DFT results

We ran r²SCAN on a bromine substitutional on chlorine (Br_{Cl}) in EuFCl (P4/nmm) (substituted fraction x = 1/8) and found that its total magnetization of the cell is 56 μ_B and its largest local spin magnetic moment μ_spin is 6.595 μ_B.
We ran TM on a tungsten substitutional on titanium (W_{Ti}) in cubic SrTiO3 (Pm-3m) (substituted fraction x = 1/8) (remark: doubtful: the moment doesn't fit the electron count, so bands are partly filled on this k-mesh) and found that its total magnetization of the cell is 1.148 μ_B and its largest local spin magnetic moment μ_spin is 0.310 μ_B.
When Pb substituting for Al in low-cristobalite AlPO4 (C2221) (1 in 4) is calculated with LDA, the total magnetization of the cell is 1 μ_B and the largest local spin magnetic moment μ_spin is 0.255 μ_B.
When a neutral O vacancy (next to 1 Al and 1 Fe) in Sr2FeAlO6 (P4/mmm) (40-atom cell) is calculated with HISS (remark: doubtful), the total magnetization of the cell is 15.63 μ_B.
When a tin substitutional on titanium (Sn_{Ti}) in TiBr2I (Cmcm) (substituted fraction x = 1/8) is calculated with HSE06 (remark: doubtful: the cells may be in different spin or electronic states, so their differences needn't come from the stated change), the total magnetization of the cell is 3 μ_B and the largest local spin magnetic moment μ_spin is 0.925 μ_B.
When P substituting for O (site 1 of 3) in Ba5Ta4O15 (P-3m1) (1 in 15) is calculated with r2SCAN+D3(BJ) (remark: doubtful), the total magnetization of the cell is 0.375 μ_B and the largest local spin magnetic moment μ_spin is 0.185 μ_B.
We ran r2SCAN+rVV10 on a neutral vacant vanadium site (Va_{V}) in NiV2O6 (C2/c) (36-atom host supercell) and found that its total magnetization of the cell is 11 μ_B and its largest local spin magnetic moment μ_spin is 1.929 μ_B.
When an antimony substitutional on selenium (Sb_{Se}) (site 2 of 5) in Cd6Zn2Se5Te3 (P3m1) (substituted fraction x = 1/15) is calculated with mBEEF (remark: doubtful: the moment doesn't fit the electron count, so bands are partly filled on this k-mesh), the total magnetization of the cell is 0.555 μ_B and the largest local spin magnetic moment μ_spin is 0.085 μ_B.